First-principles data

When gaseous GaEt (name: ethylgallium) is calculated with B2GP-PLYP-D3(BJ)//ωB97X-D3(BJ), the vertical ionization energy is 7.56 eV.

We ran HSE06 on Ga_In in free-standing monolayer InSe (remark: such sites, shapes and spins missed their lab check) and found that its net spin moment (charge 0) is 0.0 μB, its distance from the Ga atom to its nearest neighbour, Se (charge 0) is 2.48 Å and its Bader charge of the Ga atom (charge 0) is 0.76 e.